Simulation summary

According to DFT (PBE), CuO (cupric oxide) in P4₂/mmc, no. 131 has a formation energy of -0.57 eV per atom. Experimentally, CuO (C2/c) has a formation enthalpy of -155 kJ/mol (298 K, rounded value given as exercise data). At the r2SCAN meta-GGA level, CuAlS2 in P63mc shows a formation energy of -0.83 eV per atom. According to DFT (PBE), V₂FeB₆ in R3̄m, no. 166 has a formation energy of -0.56 eV per atom. At the r²SCAN+rVV10 level, Rb₃SbBrCl₅ in P1, no. 1 shows a formation energy of -1.76 eV per atom.